First-principles data

| formula | symmetry | case | functional | result |
|---|---|---|---|---|
| beta-HfNBr | - | C_N center | the study of a defect (r2SCAN+rVV10, along one configuration coordinate) | room-temperature width of the acceptor's emission band 0.45 eV; defect's Huang-Rhys factor 10.7 |
| HgZn2Be2S5 | C2 | P_S center | the study of a defect (r2SCAN+rVV10, along one configuration coordinate) | room-temperature width of the acceptor's emission band 0.31 eV; defect's Huang-Rhys factor 7.3 |
| AgCuInGaS4 | I-4 | P_S center | r2SCAN+rVV10 | room-temperature width of the acceptor's emission band 0.18 eV |
| LiCuHgSiS4 | I-4 | Ni_Cu center | the study of a defect (r2SCAN, along one configuration coordinate) | room-temperature width of the acceptor's emission band 0.28 eV; defect's Huang-Rhys factor 7.2 |
| Ba2PdAl2Si3S12 | I4/mcm | P_S center | r²SCAN | room-temperature width of the acceptor's emission band 0.43 eV; defect's Huang-Rhys factor 8.5 |
| Cu2InGaO4 | P-3m1 | N_O center | the study of a defect (r2SCAN, along one configuration coordinate) | room-temperature width of the acceptor's emission band 0.23 eV |
| BiSc4IrSb4I30 | P1 | Mg_Sc center | the study of a defect (r2SCAN+rVV10, along one configuration coordinate) | room-temperature width of the acceptor's emission band 0.28 eV; defect's Huang-Rhys factor 12.6 |
| Li6Cu4Zn4BeSi5S20 | I-4 | Ni on Cu's site | the study of a defect (r2SCAN, along one configuration coordinate) | room-temperature width of the acceptor's emission band 0.31 eV; defect's Huang-Rhys factor 6.2 |
| Li4Zn3S5 | R3m | P_S center | r²SCAN | room-temperature width of the acceptor's emission band 0.46 eV |
| Ga2S3 | P63cm | P_S center | the study of a defect (r2SCAN, along one configuration coordinate) | room-temperature width of the acceptor's emission band 0.46 eV; defect's Huang-Rhys factor 26.1 |
| CdTe | Pnnm | Sb_Te center | the study of a defect (r2SCAN+rVV10, along one configuration coordinate) | room-temperature width of the acceptor's emission band 0.28 eV; defect's Huang-Rhys factor 18.1 |
| MgGa2SiN4 | Pmn21 | C_N center | the study of a defect (r2SCAN+rVV10, along one configuration coordinate) | room-temperature width of the acceptor's emission band 0.53 eV; defect's Huang-Rhys factor 8.7 |